First-principles data

At the PBEsol + Landauer transport level, the Σ13 (320)[001] symmetric tilt grain boundary in fcc Au (remark: the same calculation in r2SCAN missed its lab check) shows a resistance–area product (RA) of 0.156 fΩ m², a mean electron reflectivity of 12.3 % and a G/A (Landauer) of 0.7859 ×10¹⁵ S/m².
According to PBEsol + Landauer transport, the junction between (0001)-oriented hcp Ti and (111)-oriented fcc Ir (listed from the bottom up, matched at 13:16 surface cells, strained by up to 1.4%, each crystal's close-packed rows turned from the last one's by 14°) (remark: the same calculation in r2SCAN missed its lab check; an idealized interface; may not be converged) has a resistance–area product (RA) of 2.19 fΩ m², an average probability that an electron coming from the lower Ti is reflected of 53.8 %, a mean electron reflectance for downward incidence from the upper Ir of 83.8 % and a G/A (Landauer) of 0.3137 ×10¹⁵ S/m².
At the PBEsol + Landauer transport level, the asymmetric 43.2° grain boundary (5 -8 4)/(-10 -2 1) (Σ35) in CsCl-type IrAl (remark: the same calculation in r2SCAN missed its lab check on pure metals' clean boundaries; a form of nearly equal energy has another resistance; may not be converged) shows a resistance–area product (RA) of 6.72 fΩ m², a ⟨R⟩ for electrons impinging from the (5 -8 4) grain of 68.3 %, a ⟨R⟩ for electrons impinging from the (-10 -2 1) grain of 69.6 % and a G/A (Landauer) of 0.1026 ×10¹⁵ S/m².
According to LAK + Landauer transport, the F-decorated interface (11.5 F/nm²) between the Al and Al<sub>2</sub> terminations of θ-CuAl<sub>2</sub>(110) (listed from the bottom up, close-packed rows parallel) (remark: the same calculation in r2SCAN missed its lab check on sharp joins of pure metals; an idealized interface; may not be converged; a lower structure may exist) has a resistance–area product (RA) of 10.9 fΩ m², a mean electron reflectivity of 90.6 % and a G/A (Landauer) of 0.08314 ×10¹⁵ S/m².
At the r2SCAN + Landauer transport level, the Ru-rich antiphase boundary on (1 1 1) with displacement vector 1/2[1 -1 1] in CsCl-type RuAl (remark: this method missed its lab check on pure metals' clean boundaries) shows a resistance–area product (RA) of 3.40 fΩ m², a mean electron reflectivity of 82.5 % and a G/A (Landauer) of 0.2429 ×10¹⁵ S/m².
According to LAK + Landauer transport, the (10-15)[1-210] symmetric tilt grain boundary of hcp Re (remark: the same calculation in r2SCAN missed its lab check; may depend on the cell's size) has a resistance–area product (RA) of 1.24 fΩ m², a mean electron reflectivity of 63.4 % and a G/A (Landauer) of 0.5110 ×10¹⁵ S/m².
According to PBEsol + Landauer transport, the HCP Ru (0001)/rock-salt TiN (001) (2 atomic planes)/HCP Ru (0001) stack (listed from the bottom up, matched at 16:11:16 surface cells, strained by up to 2.1%, each crystal's close-packed rows turned from the last one's by 4° then 4°) (remark: the same calculation in r2SCAN missed its lab check on sharp joins of pure metals; an idealized interface) has a resistance–area product (RA) of 1.57 fΩ m², a mean electron reflectivity of 72.5 % and a G/A (Landauer) of 0.4615 ×10¹⁵ S/m².
According to PBEsol with spin–orbit coupling + Landauer transport, fcc iridium(111) electrodes sandwiching roughly 10 Å of melt-quenched W<sub>2</sub>C (the lowest in energy of 3 small samples, listed from the bottom up, close-packed rows parallel, the two leads aligned) (remark: the same calculation in r2SCAN missed its lab check on sharp joins of pure metals; a learned potential made the glass) has a resistance–area product (RA) of 2.80 fΩ m², a mean electron reflectivity of 83.5 % and a G/A (Landauer) of 0.2985 ×10¹⁵ S/m².
According to r2SCAN + Landauer transport, the Σ59 (553)[1-10] symmetric tilt grain boundary in rock-salt TiC (remark: this method missed its lab check on pure metals' clean boundaries; may not be converged) has a resistance–area product (RA) of 14.3 fΩ m², a mean electron reflectivity of 82.5 % and a G/A (Landauer) of 0.05783 ×10¹⁵ S/m².
According to PBEsol with spin–orbit coupling + Landauer transport, fcc-Ir(111)/N/fcc-Ir(111) with an interfacial N areal density of 12.1 nm⁻² (listed from the bottom up, close-packed rows parallel, the two leads aligned) (remark: the same calculation in r2SCAN missed its lab check on sharp joins of pure metals; an idealized interface) has a resistance–area product (RA) of 1.02 fΩ m², a mean electron reflectivity of 64.8 % and a G/A (Landauer) of 0.6378 ×10¹⁵ S/m².
According to LAK + Landauer transport, F segregated to the Σ75 (3 -4 0)/(2 -11 10) asymmetric grain boundary (52.2°) in fcc Cu (lowest arrangement found, 2.09 solute atoms per nm²) (remark: the same calculation in r2SCAN missed its lab check on pure metals' clean boundaries) has a resistance–area product (RA) of 0.343 fΩ m², a mean electron reflectivity of 28.6 % and a G/A (Landauer) of 0.8329 ×10¹⁵ S/m².
At the r2SCAN + Landauer transport level, the asymmetric 52.2° grain boundary (5 -11 3)/(-5 -9 7) (Σ31) in L12 Al3Sc (remark: this method missed its lab check on pure metals' clean boundaries) shows a resistance–area product (RA) of 1.91 fΩ m², a ⟨R⟩ for electrons impinging from the (5 -11 3) grain of 52.3 %, a ⟨R⟩ for electrons impinging from the (-5 -9 7) grain of 51.1 % and a G/A (Landauer) of 0.2713 ×10¹⁵ S/m².
At the LAK + Landauer transport level, the hcp Ru(0001) / Al-terminated Cmmm Al2Ti(001) junction (listed from the bottom up, matched at 15:4 surface cells, strained by up to 1.8%, each crystal's close-packed rows turned from the last one's by 13°) (remark: the same calculation in r2SCAN missed its lab check on sharp joins of pure metals; an idealized interface) shows a resistance–area product (RA) of 3.78 fΩ m², an average probability that an electron coming from the lower Ru is reflected of 89.3 %, an average reflection probability of electrons arriving from the overlying Al<sub>2</sub>Ti of 47.0 % and a G/A (Landauer) of 0.1803 ×10¹⁵ S/m².
At the PBEsol + Landauer transport level, the asymmetric 66° grain boundary (3 -2 5)/(-4 -1 5) in MnP-type NiSi (remark: the same calculation in r2SCAN missed its lab check on pure metals' clean boundaries; a lower structure may exist; may depend on the cell's size; may not be converged) shows a resistance–area product (RA) of 1.81 fΩ m², a ⟨R⟩ for electrons impinging from the (3 -2 5) grain of 51.9 %, a ⟨R⟩ for electrons impinging from the (-4 -1 5) grain of 53.4 % and a G/A (Landauer) of 0.2913 ×10¹⁵ S/m².
At the r2SCAN + Landauer transport level, the contact between (111)-oriented fcc Cu and (001)-oriented CrB-type HfAl (listed from the bottom up, matched at 19:6 surface cells, strained by up to 1.7%, each crystal's close-packed rows turned from the last one's by 10°) (remark: this method missed its lab check on sharp joins of pure metals; an idealized interface) shows a resistance–area product (RA) of 2.33 fΩ m², an average probability that an electron coming from the lower Cu is reflected of 77.3 %, an average reflection probability of electrons arriving from the overlying HfAl of 40.2 % and a G/A (Landauer) of 0.2526 ×10¹⁵ S/m².
According to PBEsol + Landauer transport, the hcp Ru(0001) / 7.3 O atoms per nm² / CsCl-type NiAl(110) junction (listed from the bottom up, matched at 13:7 surface cells, strained by up to 1.1%, close-packed rows parallel) (remark: the same calculation in r2SCAN missed its lab check on sharp joins of pure metals; an idealized interface; a lower structure may exist) has a resistance–area product (RA) of 1.83 fΩ m², an average probability that an electron coming from the lower Ru is reflected of 77.2 %, an average reflection probability of electrons arriving from the overlying NiAl of 63.0 % and a G/A (Landauer) of 0.3825 ×10¹⁵ S/m².